Calculated properties

[DFT-LDA] Nb3Sb (space group Pm-3n), -2.4% biaxial strain in the (001) plane: wavenumber of the lowest-lying optical phonon at the Brillouin zone centre (negative if imaginary) = 114.5 cm⁻¹
[DFT-LDA] CsGaF4 (space group I-4m2): wavenumber of the lowest-lying optical phonon at the Brillouin zone centre (negative if imaginary) = -54.25 cm⁻¹
[SevenNet-l3i5 (machine-learned potential)] LiLaSn2O6 (space group I-42m): wavenumber of the lowest-lying optical phonon at the Brillouin zone centre (negative if imaginary) = -203.3 cm⁻¹
[GGA-PBEsol] BaPbHf2O6 (space group Pmm2), +1.6% uniaxial strain along [001]: wavenumber of the lowest-lying optical phonon at the Brillouin zone centre (negative if imaginary) = 37.56 cm⁻¹, direction-averaged optical dielectric constant = 5.297, n_∞ (orientational average) = 2.301
[MACE-MPA-0 (machine-learned potential)] rock salt LuBi (space group Fm-3m), +0.8% uniaxial strain along [111]: wavenumber of the lowest-lying optical phonon at the Brillouin zone centre (negative if imaginary) = 111.2 cm⁻¹
[PBE+D3(BJ)] GeSiC2 (space group P-6m2): wavenumber of the lowest-lying optical phonon at the Brillouin zone centre (negative if imaginary) = 48.00 cm⁻¹, direction-averaged optical dielectric constant = 9.170, n_∞ (orientational average) = 3.028
[MACE-MPA-0 (machine-learned potential)] Ta3W2Al5 (space group P4/mmm): wavenumber of the lowest-lying optical phonon at the Brillouin zone centre (negative if imaginary) = 40.01 cm⁻¹
[PET-OMat-S (machine-learned potential)] InGaAl4Sb6 (space group P3m1): wavenumber of the lowest-lying optical phonon at the Brillouin zone centre (negative if imaginary) = 26.42 cm⁻¹
[SevenNet-l3i5 (machine-learned potential)] CeBa2NbO6 (space group P4/mmm): wavenumber of the lowest-lying optical phonon at the Brillouin zone centre (negative if imaginary) = -113.1 cm⁻¹
[GGA-PBE] L10 PtZn (space group P4/mmm), -2% biaxial strain in the (001) plane: wavenumber of the lowest-lying optical phonon at the Brillouin zone centre (negative if imaginary) = 143.6 cm⁻¹
[GGA-PBEsol] NiZnGa2 (space group P-3m1), at 2 GPa: wavenumber of the lowest-lying optical phonon at the Brillouin zone centre (negative if imaginary) = 131.2 cm⁻¹
[GGA-PBEsol] YIn4N5 (space group C2/m), on the lattice of YSc4N5: wavenumber of the lowest-lying optical phonon at the Brillouin zone centre (negative if imaginary) = 124.0 cm⁻¹
[PBE+D3(BJ)] 2H-WSe2 (space group P63/mmc), +3% uniaxial strain along [11-20], other dimensions held: wavenumber of the lowest-lying optical phonon at the Brillouin zone centre (negative if imaginary) = 23.42 cm⁻¹
[r²SCAN] Ti2GaAl (space group Cmmm): wavenumber of the lowest-lying optical phonon at the Brillouin zone centre (negative if imaginary) = 132.0 cm⁻¹
[PET-OMat-S (machine-learned potential)] Fe2PtNi5 (space group Pmm2): wavenumber of the lowest-lying optical phonon at the Brillouin zone centre (negative if imaginary) = 69.67 cm⁻¹
[GGA-PBEsol] Sr2PbZrO6 (space group Fm-3m), at 2.5 GPa: wavenumber of the lowest-lying optical phonon at the Brillouin zone centre (negative if imaginary) = -195.1 cm⁻¹
[MACE-MPA-0 (machine-learned potential)] Sr2NbZrO6 (space group P4/mmm): wavenumber of the lowest-lying optical phonon at the Brillouin zone centre (negative if imaginary) = -80.52 cm⁻¹
[PBE+D3(BJ)] AlBNAs (space group P-6m2): wavenumber of the lowest-lying optical phonon at the Brillouin zone centre (negative if imaginary) = -59.04 cm⁻¹
[r²SCAN] hexagonal-diamond Ge, +1.6% uniaxial strain along [11-20]: wavenumber of the lowest-lying optical phonon at the Brillouin zone centre (negative if imaginary) = 54.57 cm⁻¹
[EAM (force field)] CoAl3 (space group P4/mmm), +1.2% uniaxial strain along [100]: wavenumber of the lowest-lying optical phonon at the Brillouin zone centre (negative if imaginary) = 132.9 cm⁻¹
[GGA-PBEsol] AlB2-type ZrB2: wavenumber of the lowest-lying optical phonon at the Brillouin zone centre (negative if imaginary) = 461.9 cm⁻¹
[EAM (force field)] FeCoPt (space group Imm2): wavenumber of the lowest-lying optical phonon at the Brillouin zone centre (negative if imaginary) = 108.2 cm⁻¹
[GGA-PBEsol] MoSeTe, sheet, +2% biaxial strain in its plane: wavenumber of the lowest-lying optical phonon at the Brillouin zone centre (negative if imaginary) = 136.3 cm⁻¹
[MACE-MPA-0 (machine-learned potential)] CoMnCSe (space group Pmn21): wavenumber of the lowest-lying optical phonon at the Brillouin zone centre (negative if imaginary) = 84.50 cm⁻¹
[DFT-LDA] InScSTe2, sheet, -2% biaxial strain in its plane: wavenumber of the lowest-lying optical phonon at the Brillouin zone centre (negative if imaginary) = 21.17 cm⁻¹
[GGA-PBEsol] CuAu-type GaInAs2, +1% biaxial strain in the (001) plane: wavenumber of the lowest-lying optical phonon at the Brillouin zone centre (negative if imaginary) = 57.43 cm⁻¹
[r²SCAN] InBPSb (space group R3m): wavenumber of the lowest-lying optical phonon at the Brillouin zone centre (negative if imaginary) = 68.32 cm⁻¹
[GGA-PBE] TiSiC2 (space group P63mc), -1.6% biaxial strain in the (11-20) plane: wavenumber of the lowest-lying optical phonon at the Brillouin zone centre (negative if imaginary) = 79.27 cm⁻¹
[PET-MAD-S 1.6 (machine-learned potential)] MoSiC2 (space group P3m1), +1% biaxial strain in the (10-10) plane: wavenumber of the lowest-lying optical phonon at the Brillouin zone centre (negative if imaginary) = 163.6 cm⁻¹
[SevenNet-l3i5 (machine-learned potential)] Cd3InAlO6 (space group R3m): wavenumber of the lowest-lying optical phonon at the Brillouin zone centre (negative if imaginary) = 30.15 cm⁻¹
[GGA-PBEsol] 2H-CuAlO2 (space group P63/mmc): wavenumber of the lowest-lying optical phonon at the Brillouin zone centre (negative if imaginary) = 72.53 cm⁻¹
[PET-MAD-S 1.6 (machine-learned potential)] Ti2CN (space group P4/mmm), +0.8% uniaxial strain along [100]: wavenumber of the lowest-lying optical phonon at the Brillouin zone centre (negative if imaginary) = 250.1 cm⁻¹